{"compound": "Al2CuIr2MnZr2", "space_group": "P-4m2", "method": "PBEsol", "formation energy from the elements [eV/atom]": -0.64}
{"compound": "GaPdMg", "space_group": "I4mm", "method": "r²SCAN", "formation energy from the elements [eV/atom]": -0.57}
{"compound": "Mo3NbSe5Te3", "space_group": "P3m1", "method": "HSE06+D3(BJ)", "remark": "doubtful: it includes the strain energy of another functional's geometry", "formation energy from the elements [eV/atom]": -0.59}
{"compound": "Ir3Co13", "space_group": "P4/mmm", "method": "PBEsol", "remark": "doubtful: it relaxed to a cell whose proportions differ from the given one's by over 8%", "formation energy from the elements [eV/atom]": 0.17}
{"compound": "Al4CuPt3", "space_group": "Pmmm", "method": "vdW-DF-cx", "remark": "doubtful: it includes the strain energy of another functional's geometry", "formation energy from the elements [eV/atom]": -0.77}
{"compound": "Zn2MnCdBaAs2O2", "space_group": "I4mm", "method": "r²SCAN", "formation energy from the elements [eV/atom]": -1.14}
{"compound": "WVZr", "space_group": "Imma", "method": "PBEsol", "formation energy from the elements [eV/atom]": -0.08}
{"compound": "Bi3Sb2Se", "space_group": "Immm", "method": "HSE06", "formation energy from the elements [eV/atom]": -0.01}